DFT results

compound	space group	theory	result
TaFe₂Pd₉	No. 123	r²SCAN	largest spin moment within a sphere 3.64 μB
TiVSb	I4/mmm	r²SCAN	largest spin moment within a sphere 1.02 μB; mean spin splitting in the top 1 eV of filled states 0.169 eV; mean spin splitting in the bottom 1 eV of empty states 0.17 eV; largest spin polarisation of a current 7 %